{"compound": "Zr₃VN₄", "space_group": "Pm3̄m", "method": "LDA", "remark": "not the ground state", "average DOS within approximately ±0.4 eV of the Fermi level [states/eV per atom]": 0.499, "spin polarisation in the vicinity of the Fermi level [%]": 29.29, "largest single-site spin moment (m_max) [μB]": 1.532}
{"compound": "RuCl₂Br", "space_group": "Cc", "method": "r2SCAN", "average DOS within approximately ±0.4 eV of the Fermi level [states/eV per atom]": 0.637}
{"compound": "FeB-type TiSi", "system": "titanium-site silver (AgTi), on 1 of 16 sublattice sites", "method": "PBEsol", "average DOS within approximately ±0.4 eV of the Fermi level [states/eV per atom]": 0.462}
{"compound": "PtCu3Zn4", "space_group": "Pmma", "method": "r2SCAN", "average DOS within approximately ±0.4 eV of the Fermi level [states/eV per atom]": 0.281}
{"compound": "YLuSc₂In₂O", "space_group": "Cmcm", "method": "MS-PBEl", "average DOS within approximately ±0.4 eV of the Fermi level [states/eV per atom]": 0.490}
{"compound": "Sc2IrCo3", "space_group": "R-3m", "system": "neutral Sc-on-Ir antisite, 24-atom cell", "method": "LDA (VWN)", "average DOS within approximately ±0.4 eV of the Fermi level [states/eV per atom]": 1.207}
{"compound": "Y₃Ir₇Ni₂", "space_group": "C2/m", "method": "HSE06", "average DOS within approximately ±0.4 eV of the Fermi level [states/eV per atom]": 0.585}
{"compound": "Pd₂Au₂Bi", "space_group": "P4/mbm", "method": "r2SCAN", "average DOS within approximately ±0.4 eV of the Fermi level [states/eV per atom]": 0.418}
{"compound": "Hf₃NbAl₈", "space_group": "Cm", "system": "aluminum-site gallium (GaAl) (site 2 of 4), on 1 of 24 sublattice sites", "method": "optB88-vdW", "average DOS within approximately ±0.4 eV of the Fermi level [states/eV per atom]": 0.414}
{"compound": "Cu6BiO8", "space_group": "Fm-3m", "system": "neutral O interstitial, 30-atom cell", "method": "r2SCAN", "average DOS within approximately ±0.4 eV of the Fermi level [states/eV per atom]": 0.591}
{"compound": "Hf₄AlC₂Te", "space_group": "P6̄m2", "method": "MGGAC", "average DOS within approximately ±0.4 eV of the Fermi level [states/eV per atom]": 0.245}
{"compound": "GaBPSb", "space_group": "Cm", "system": "phosphorus-site silicon (SiP) (next to 1 B), on 1 of 6 sublattice sites", "method": "r²SCAN+SOC", "average DOS within approximately ±0.4 eV of the Fermi level [states/eV per atom]": 0.109}